formula & symmetry & method & remark & mixing energy relative to BaLaI$_{5}$ and SrLaI$_{5}$ in the C2/c structure [meV atom⁻¹] \\
\hline
monoclinic BaSrLa$_{2}$I$_{10}$ & C2 & r2SCAN & doubtful: the cell and its end members may not have kept one structure & 1.085 \\